crystal; space group; case; theory; result
(100) Hg2SeTe surface; Pmn2_1, No. 31; 9.0 Å thick film; HSE; EA 4.27 eV
LaCeCuO4; Cmcm, No. 63; -; r²SCAN; total magnetic moment per atom 0.08 μB per atom